{"compound": "barium monoferrite (BaFe₂O₄)", "space_group": "#14", "method": "r²SCAN+U", "heat of formation [eV per atom]": -2.16}
{"compound": "V₄S₇", "space_group": "#11", "method": "time-dependent r²SCAN", "main EELS peak energy (TDDFT) [eV]": 21.0}
{"compound": "WScN₃", "space_group": "#161", "method": "DD-RSH-CAM with spin-orbit coupling", "calculated E_gap [eV]": 2.28}
{"compound": "IrTa", "space_group": "#51", "method": "r²SCAN", "elastic shear modulus [GPa]": 95, "elastic modulus [GPa]": 256}
{"compound": "Cu3TaTe2Se2", "space_group": "F-43m", "system": "temperature: 900, bands: hse06, carriers: electrons, doping: 19", "method": "phonons at Γ and the response to a field (r²SCAN)", "zero-frequency dielectric constant ε(0) given to AMSET": 7.8, "effective POP energy [meV]": 24}
{"compound": "TlScS2", "space_group": "R-3m", "method": "G₀W₀@r²SCAN, with spin-orbit coupling where it matters, averaged at 300 K, over all directions", "average electron effective mass (G0W0) [m_e]": 0.71}
{"compound": "Ta₂SnCoO₈", "space_group": "#65", "method": "r²SCAN+U", "elastic shear modulus [GPa]": 92, "elastic modulus [GPa]": 240}
{"compound": "BAsSe₃", "space_group": "#12", "method": "r²SCAN", "ε_elec from r2SCAN": 9.52}
{"compound": "NbBaF₇", "space_group": "#11", "system": "gap: HSE06, wavelength: 589, thickness: 500", "method": "r²SCAN+rVV10 with independent particles and HSE06's gap, at 589 nm", "n at 589 nm (for ħω < direct E_g)": 1.62, "optical birefringence at λ = 589 nm (provided ħω is below the direct bandgap)": 0.015}
{"compound": "ordered Ba₁.₅Sr₀.₅ScTaO₆", "space_group": "#224", "method": "r²SCAN", "heat of formation [eV per atom]": -3.49}
{"compound": "Al₅BO₅", "space_group": "#146", "method": "r²SCAN", "mass density [g/cc]": 2.70, "decomposition energy ΔE_d (compound minus competing phases) [meV/atom]": 179, "cohesive energy E_c [eV per atom]": 5.82}
{"compound": "Sn₄HfIn₁₁O₂₄", "space_group": "#5", "method": "r²SCAN+rVV10", "heat of formation [eV per atom]": -1.90}